Relaxed structures from a DFT study of the As vacancy at the Ga core of the Lomer edge dislocation in GaAs (F-43m)

They can include metastable forms and reference structures, such as a clean host or a free molecule. Learned potentials proposed many of the starting structures, and made any amorphous part.

The defect in the dipole's cell (As279Ga280, charge +1), relaxed in r2SCAN:
559
Lattice="19.9079 -20.1493 -2.0116 19.9108 20.1493 1.9971 0 0 16.0337" pbc="T T T"
Ga 19.96 -18.005 -0.007
As 22.057 -16.568 -0.008
As 18.081 -16.515 -0.007
Ga 24.432 -12.279 -0.009
Ga 20.436 -12.249 -0.007
Ga 16.536 -12.141 -0.005
Ga 12.627 -11.988 -0.003
As 26.509 -10.876 -0.01
As 18.523 -10.754 -0.005
As 22.449 -10.812 -0.009
As 10.612 -10.685 -0.002
As 14.626 -10.677 -0.004
Ga 8.622 -6.715 -0.048
Ga 12.537 -6.637 0.025
Ga 16.46 -6.551 0.006
Ga 20.344 -6.471 -0.004
Ga 24.364 -6.464 -0.008
Ga 28.465 -6.372 -0.01
Ga 32.591 -6.372 -0.01
As 10.541 -5.319 0.045
As 6.779 -5.196 0.044
As 14.453 -5.208 0.008
As 18.32 -5.031 -0.003
As 22.296 -5.026 -0.007
As 26.346 -4.974 -0.01
As 34.711 -4.973 -0.012
As 30.529 -4.854 -0.012
Ga 11.885 -1.242 -0.016
Ga 5.566 -0.858 0.011
Ga 15.668 -0.818 -0.009
Ga 1.568 -0.747 0.004
Ga 19.677 -0.746 -0.007
Ga 23.718 -0.703 -0.008
Ga 37.344 -0.702 -0.012
Ga 27.816 -0.626 -0.009
Ga 33.244 -0.624 -0.011
As 19.577 -19.414 1.992
Ga 18.292 -15.096 1.997
Ga 22.262 -15.142 1.995
As 20.33 -13.675 1.996
As 24.35 -13.737 1.994
As 16.474 -13.521 1.998
Ga 18.516 -9.359 1.998
Ga 22.445 -9.364 1.995
Ga 26.496 -9.385 1.994
Ga 30.527 -9.39 1.994
Ga 10.596 -9.34 2
Ga 14.606 -9.329 1.999
As 8.601 -8.012 2.001
As 12.597 -8.014 2
As 16.558 -7.932 1.998
As 20.456 -7.899 1.996
As 24.454 -7.926 1.995
As 28.509 -7.87 1.994
Ga 10.017 -3.911 2.001
Ga 7.433 -3.809 2.002
Ga 14.161 -3.845 1.999
Ga 18.056 -3.621 1.997
Ga 22.083 -3.595 1.996
Ga 26.203 -3.52 1.994
Ga 34.867 -3.52 1.992
Ga 30.532 -3.365 1.993
As 12.072 -2.58 1.999
As 5.479 -2.295 2.003
As 15.946 -2.226 1.998
As 19.971 -2.157 1.997
As 24.025 -2.124 1.996
As 37.057 -2.126 1.991
As 28.215 -2.029 1.994
As 32.853 -2.03 1.992
Ga 13.05 1.93 1.999
Ga 8.239 1.953 2.002
Ga 4.07 2.098 2.004
Ga 17.176 2.102 1.997
Ga 21.187 2.141 1.996
Ga 25.127 2.198 1.996
Ga 35.931 2.201 1.99
Ga 28.795 2.672 1.993
Ga 32.262 2.674 1.993
As 10.631 3.134 2
As 6.261 3.469 2.002
As 14.992 3.478 1.999
As 19.095 3.585 1.997
As 23.065 3.629 1.996
As 26.771 3.922 1.994
As 34.286 3.924 1.992
As 30.528 4.269 1.993
Ga 8.603 7.736 2.001
Ga 12.635 7.733 2
Ga 16.714 7.87 1.999
Ga 20.708 7.899 1.997
Ga 24.598 7.996 1.996
Ga 28.51 8.157 1.993
As 10.619 9.255 2.001
As 14.636 9.272 2
As 18.696 9.338 1.999
As 22.618 9.394 1.996
As 26.504 9.458 1.996
Ga 24.688 13.604 2.016
Ga 16.784 13.686 2.002
Ga 20.802 13.678 2.004
As 18.853 15.126 2
As 22.827 15.118 2.003
Ga 19.959 -18.01 3.997
As 22.059 -16.576 3.994
As 18.081 -16.518 3.998
Ga 24.431 -12.28 3.998
Ga 20.435 -12.249 4
Ga 16.536 -12.141 4.002
Ga 12.627 -11.988 4.002
As 26.508 -10.877 3.998
As 18.523 -10.754 4.001
As 22.448 -10.812 3.998
As 10.612 -10.685 4.003
As 14.626 -10.677 4.001
Ga 12.538 -6.638 3.975
Ga 16.461 -6.552 3.991
Ga 20.344 -6.472 3.997
Ga 24.364 -6.465 3.998
Ga 28.465 -6.372 3.997
Ga 32.592 -6.372 3.996
As 10.541 -5.32 3.956
As 6.779 -5.196 3.959
As 14.454 -5.208 3.99
As 18.321 -5.032 3.997
As 22.296 -5.026 3.999
As 26.346 -4.974 3.998
As 34.711 -4.973 3.996
As 30.529 -4.854 3.999
Ga 11.883 -1.243 4.014
Ga 5.566 -0.858 3.995
Ga 15.667 -0.818 4.004
Ga 1.568 -0.748 4.003
Ga 19.676 -0.745 4.001
Ga 23.718 -0.703 3.999
Ga 37.343 -0.702 3.993
Ga 27.816 -0.626 3.997
Ga 33.244 -0.624 3.995
As 7.727 0.539 3.98
As 13.483 0.547 4
As 3.707 0.677 3.995
As 17.543 0.694 3.998
As 21.574 0.738 3.999
As 25.616 0.808 3.999
As 35.444 0.81 3.992
As 29.285 1.335 3.997
As 31.773 1.335 3.996
Ga 10.619 4.66 4.011
Ga 6.414 4.92 4.003
Ga 14.831 4.92 4.005
Ga 18.885 5.009 4.002
Ga 22.85 5.045 4
Ga 26.68 5.294 3.998
Ga 34.374 5.297 3.996
Ga 30.526 5.568 3.997
As 8.585 6.229 4.006
As 12.655 6.226 4.005
As 16.797 6.416 4.003
As 20.816 6.475 4.001
As 24.665 6.619 3.999
As 28.516 6.826 3.998
As 32.536 6.826 3.996
Ga 14.649 10.763 4.004
Ga 18.698 10.784 4.003
Ga 22.625 10.788 4
Ga 26.527 10.804 3.999
As 16.691 12.223 4.003
As 20.687 12.249 4.001
As 24.582 12.213 3.999
As 12.637 12.28 4.004
Ga 23.189 16.518 4.001
Ga 19.101 16.555 4.002
As 21.246 17.98 4.001
Ga 8.622 -6.715 4.051
Ga 9.494 -1.017 4.332
As 19.559 -19.404 6.006
Ga 18.292 -15.099 6.003
Ga 22.261 -15.146 6
As 20.33 -13.677 6.001
As 24.349 -13.74 5.999
As 16.474 -13.521 6.005
Ga 10.618 -9.354 6.013
Ga 18.513 -9.355 6.001
Ga 22.445 -9.365 6.002
Ga 26.496 -9.386 6.002
Ga 30.527 -9.39 6.001
Ga 14.599 -9.317 5.995
As 8.604 -8.057 6.033
As 12.592 -7.992 5.986
As 16.556 -7.924 5.997
As 20.456 -7.898 6.002
As 24.454 -7.926 6.002
As 28.509 -7.87 6.002
Ga 10.599 -4.053 5.997
Ga 6.814 -3.891 5.991
Ga 14.38 -3.867 6.006
Ga 18.148 -3.627 6.006
Ga 22.12 -3.597 6.004
Ga 26.215 -3.52 6.003
Ga 34.839 -3.519 6.001
Ga 30.527 -3.359 6.002
As 12.42 -2.527 6.019
As 5.12 -2.215 6.016
As 16.097 -2.212 6.006
As 20.036 -2.15 6.004
As 24.049 -2.121 6.003
As 37.003 -2.119 5.998
As 28.22 -2.027 6.002
As 32.835 -2.026 5.999
Ga 8.205 1.927 6.03
Ga 13.043 1.919 6.017
Ga 4.069 2.083 6.006
Ga 17.175 2.097 6.006
Ga 21.187 2.139 6.004
Ga 25.127 2.197 6.004
Ga 35.931 2.199 5.997
Ga 28.795 2.673 6.002
Ga 32.262 2.673 6
As 10.619 3.123 6.012
As 6.253 3.466 6.002
As 14.987 3.471 6.006
As 19.093 3.582 6.004
As 23.065 3.628 6.004
As 26.77 3.922 6.002
As 34.286 3.923 5.999
As 30.528 4.269 6.001
Ga 8.602 7.734 6.011
Ga 12.636 7.732 6.01
Ga 16.714 7.87 6.007
Ga 20.708 7.899 6.005
Ga 24.598 7.996 6.002
Ga 28.51 8.157 6.004
As 10.619 9.254 6.009
As 14.636 9.272 6.008
As 18.696 9.338 6.006
As 22.619 9.394 6.003
As 26.504 9.458 6.002
Ga 24.688 13.604 5.982
Ga 16.785 13.686 6.005
Ga 20.802 13.678 5.999
As 18.854 15.126 6.003
As 22.828 15.118 5.999
As 8.77 -2.531 6.056
Ga 19.951 -18.003 8.011
As 22.046 -16.564 8.009
As 18.074 -16.511 8.011
Ga 20.436 -12.251 8.007
Ga 24.433 -12.284 8.006
Ga 16.536 -12.138 8.006
Ga 12.634 -11.991 8.014
As 26.508 -10.878 8.006
As 18.525 -10.753 8.006
As 22.45 -10.814 8.006
As 10.619 -10.69 8.017
As 14.627 -10.669 8.002
Ga 8.631 -6.691 8.015
Ga 12.589 -6.68 8.009
Ga 16.49 -6.566 8.009
Ga 20.361 -6.478 8.008
Ga 24.372 -6.467 8.007
Ga 28.467 -6.372 8.006
Ga 32.586 -6.372 8.005
As 10.607 -5.367 8.011
As 6.733 -5.229 8.012
As 14.494 -5.226 8.01
As 18.346 -5.04 8.009
As 22.31 -5.029 8.008
As 26.352 -4.975 8.006
As 34.7 -4.974 8.004
As 30.527 -4.852 8.006
Ga 9.409 -1.214 8.049
Ga 11.839 -1.231 8.022
Ga 5.55 -0.824 8.019
Ga 15.681 -0.822 8.012
Ga 1.542 -0.745 8.017
Ga 19.689 -0.746 8.01
Ga 23.724 -0.703 8.008
Ga 37.329 -0.702 8.003
Ga 27.818 -0.625 8.006
Ga 33.237 -0.624 8.004
As 7.749 0.536 8.021
As 13.483 0.534 8.014
As 3.681 0.695 8.017
As 17.552 0.696 8.01
As 21.582 0.741 8.008
As 25.62 0.81 8.008
As 35.435 0.814 8.002
As 29.284 1.336 8.006
As 31.772 1.338 8.005
Ga 10.618 4.653 8.019
Ga 6.411 4.916 8.013
Ga 14.83 4.916 8.011
Ga 18.885 5.008 8.009
Ga 22.85 5.045 8.008
Ga 26.68 5.294 8.007
Ga 34.374 5.297 8.003
Ga 30.528 5.568 8.006
As 8.584 6.225 8.013
As 12.654 6.223 8.012
As 16.796 6.414 8.01
As 20.816 6.474 8.009
As 24.665 6.62 8.007
As 28.517 6.825 8.007
As 32.537 6.828 8.004
Ga 14.65 10.764 8.011
Ga 18.7 10.786 8.008
Ga 22.631 10.797 8.001
Ga 26.508 10.791 8.013
As 16.691 12.225 8.009
As 24.588 12.228 7.993
As 12.637 12.281 8.012
As 20.688 12.254 8.005
Ga 22.984 16.519 8.011
Ga 19.023 16.553 8.011
As 21.103 18.002 8.008
As 19.559 -19.405 10.015
Ga 18.289 -15.092 10.016
Ga 22.26 -15.144 10.017
As 20.329 -13.673 10.016
As 24.348 -13.738 10.015
As 16.471 -13.513 10.017
Ga 18.524 -9.362 10.014
Ga 22.451 -9.367 10.011
Ga 26.498 -9.386 10.01
Ga 30.526 -9.391 10.009
Ga 10.615 -9.343 10.017
Ga 14.619 -9.336 10.015
As 8.605 -8.028 10.018
As 12.617 -8.018 10.016
As 16.569 -7.934 10.015
As 20.464 -7.902 10.013
As 24.458 -7.927 10.011
As 28.51 -7.87 10.01
Ga 10.615 -4.037 10.017
Ga 6.836 -3.87 10.018
Ga 14.389 -3.867 10.016
Ga 18.159 -3.629 10.014
Ga 22.126 -3.599 10.012
Ga 26.218 -3.52 10.011
Ga 34.835 -3.52 10.009
Ga 30.527 -3.36 10.01
As 8.789 -2.523 10.017
As 12.439 -2.52 10.017
As 5.12 -2.216 10.02
As 16.108 -2.215 10.014
As 20.044 -2.151 10.014
As 24.054 -2.121 10.012
As 36.998 -2.119 10.008
As 28.222 -2.027 10.011
As 32.832 -2.026 10.009
Ga 8.192 1.933 10.019
Ga 13.049 1.92 10.016
Ga 4.056 2.102 10.021
Ga 17.18 2.101 10.014
Ga 21.189 2.141 10.013
Ga 25.128 2.198 10.013
Ga 35.927 2.201 10.007
Ga 28.794 2.674 10.011
Ga 32.261 2.674 10.01
As 10.618 3.119 10.017
As 6.243 3.475 10.019
As 14.992 3.473 10.016
As 19.097 3.585 10.015
As 23.066 3.63 10.013
As 26.77 3.923 10.011
As 34.284 3.926 10.008
As 30.528 4.27 10.01
Ga 8.601 7.733 10.017
Ga 12.636 7.731 10.016
Ga 16.714 7.87 10.014
Ga 20.709 7.901 10.011
Ga 24.593 7.992 10.014
Ga 28.512 8.158 10.011
As 10.618 9.253 10.017
As 14.636 9.272 10.015
As 18.695 9.339 10.013
As 22.619 9.398 10.007
As 26.5 9.452 10.017
Ga 24.649 13.578 10.009
Ga 16.772 13.682 10.015
Ga 20.78 13.67 10.014
As 18.832 15.121 10.014
As 22.793 15.107 10.014
Ga 19.959 -18.008 12.021
As 22.058 -16.574 12.023
As 18.08 -16.515 12.02
Ga 24.431 -12.278 12.018
Ga 20.434 -12.246 12.02
Ga 16.534 -12.135 12.025
Ga 12.634 -11.99 12.019
As 26.508 -10.876 12.016
As 22.449 -10.81 12.018
As 10.618 -10.689 12.017
As 14.625 -10.667 12.03
As 18.523 -10.75 12.023
Ga 8.631 -6.691 12.02
Ga 12.589 -6.679 12.024
Ga 16.49 -6.566 12.021
Ga 20.361 -6.478 12.017
Ga 24.372 -6.467 12.016
Ga 28.467 -6.372 12.014
Ga 32.586 -6.372 12.014
As 10.607 -5.367 12.023
As 6.733 -5.229 12.025
As 14.494 -5.226 12.021
As 18.346 -5.04 12.018
As 22.31 -5.029 12.017
As 26.352 -4.975 12.015
As 34.7 -4.974 12.013
As 30.527 -4.853 12.014
Ga 9.409 -1.214 11.985
Ga 11.839 -1.23 12.011
Ga 5.55 -0.824 12.021
Ga 15.681 -0.822 12.017
Ga 1.542 -0.746 12.025
Ga 19.689 -0.746 12.018
Ga 23.724 -0.703 12.017
Ga 37.328 -0.701 12.012
Ga 27.818 -0.625 12.015
Ga 33.237 -0.624 12.014
As 7.749 0.536 12.017
As 13.483 0.534 12.018
As 3.681 0.695 12.024
As 17.552 0.696 12.018
As 21.582 0.741 12.018
As 25.62 0.81 12.017
As 35.435 0.814 12.012
As 29.284 1.336 12.015
As 31.772 1.337 12.014
Ga 10.618 4.654 12.016
Ga 6.411 4.917 12.024
Ga 14.831 4.918 12.019
Ga 18.886 5.011 12.019
Ga 22.847 5.043 12.018
Ga 26.68 5.294 12.016
Ga 34.378 5.296 12.014
Ga 30.529 5.569 12.015
As 8.584 6.226 12.022
As 12.654 6.225 12.021
As 16.797 6.416 12.02
As 20.817 6.479 12.019
As 24.662 6.616 12.017
As 28.517 6.825 12.016
As 32.541 6.825 12.014
Ga 14.646 10.763 12.02
Ga 18.692 10.782 12.019
Ga 22.617 10.784 12.017
Ga 26.513 10.803 12.016
As 16.685 12.222 12.02
As 20.677 12.247 12.018
As 24.569 12.213 12.016
As 12.634 12.28 12.021
Ga 22.98 16.518 12.018
Ga 19.016 16.551 12.019
As 21.097 18 12.018
As 19.577 -19.412 14.027
Ga 18.292 -15.096 14.023
Ga 22.262 -15.141 14.022
As 20.33 -13.674 14.022
As 24.35 -13.736 14.021
As 16.474 -13.52 14.025
Ga 10.618 -9.354 14.022
Ga 18.512 -9.354 14.028
Ga 22.445 -9.363 14.023
Ga 26.496 -9.384 14.02
Ga 30.527 -9.389 14.019
Ga 14.598 -9.315 14.037
As 8.604 -8.057 14.003
As 12.591 -7.991 14.047
As 16.555 -7.923 14.033
As 20.455 -7.897 14.025
As 24.454 -7.925 14.021
As 28.509 -7.869 14.019
Ga 10.599 -4.052 14.038
Ga 6.814 -3.89 14.045
Ga 14.38 -3.867 14.026
Ga 18.148 -3.627 14.021
Ga 22.12 -3.597 14.021
Ga 26.215 -3.52 14.019
Ga 34.839 -3.519 14.017
Ga 30.528 -3.359 14.018
As 8.771 -2.53 13.978
As 12.421 -2.527 14.014
As 5.12 -2.215 14.024
As 16.098 -2.212 14.023
As 20.036 -2.15 14.023
As 24.05 -2.121 14.021
As 37.003 -2.119 14.017
As 28.22 -2.027 14.02
As 32.835 -2.026 14.018
Ga 8.204 1.928 14.007
Ga 13.044 1.92 14.014
Ga 4.068 2.085 14.035
Ga 17.175 2.098 14.022
Ga 21.186 2.139 14.023
Ga 25.127 2.197 14.022
Ga 35.931 2.2 14.018
Ga 28.795 2.673 14.02
Ga 32.263 2.673 14.019
As 10.618 3.124 14.023
As 6.252 3.467 14.035
As 14.988 3.472 14.025
As 19.094 3.583 14.023
As 23.064 3.628 14.023
As 26.77 3.921 14.02
As 34.287 3.924 14.019
As 30.529 4.269 14.019
Ga 8.602 7.735 14.025
Ga 12.636 7.733 14.024
Ga 16.714 7.872 14.024
Ga 20.709 7.903 14.025
Ga 24.594 7.993 14.018
Ga 28.511 8.159 14.019
As 10.619 9.255 14.026
As 14.636 9.273 14.025
As 18.695 9.34 14.026
As 22.619 9.399 14.027
As 26.5 9.453 14.015
Ga 24.649 13.578 14.023
Ga 16.771 13.682 14.024
Ga 20.78 13.67 14.023
As 18.832 15.121 14.023
As 22.793 15.107 14.022
Ga 9.496 -1.012 15.698
As 13.486 0.548 16.031
As 3.707 0.678 16.046
As 17.543 0.694 16.029
As 21.574 0.737 16.028
As 25.616 0.808 16.026
As 35.445 0.81 16.022
As 29.285 1.334 16.023
As 31.774 1.336 16.023
Ga 10.619 4.66 16.023
Ga 6.413 4.921 16.034
Ga 14.831 4.92 16.026
Ga 18.885 5.009 16.026
Ga 22.85 5.046 16.026
Ga 26.68 5.295 16.023
Ga 34.374 5.298 16.022
Ga 30.528 5.568 16.022
As 8.585 6.229 16.03
As 12.655 6.227 16.028
As 16.797 6.416 16.028
As 20.816 6.475 16.027
As 24.665 6.621 16.025
As 28.517 6.825 16.023
As 32.537 6.829 16.022
Ga 14.65 10.764 16.03
Ga 18.7 10.787 16.031
Ga 22.631 10.798 16.033
Ga 26.508 10.792 16.019
As 16.691 12.225 16.031
As 24.587 12.229 16.039
As 12.637 12.281 16.03
As 20.688 12.254 16.031
Ga 22.984 16.518 16.025
Ga 19.023 16.553 16.027
As 21.103 18.002 16.028
As 7.727 0.54 16.057
